Calculated properties

| Compound | Symmetry | Theory | Absorption of a small sphere in water (400 to 700 nm) [μm²/μm³] | Absorption of a small sphere in water (700 to 1350 nm) [μm²/μm³] |
|---|---|---|---|---|
| CuPd₂Ti | I4/mmm | r²SCAN | 9.8 | 3.2 |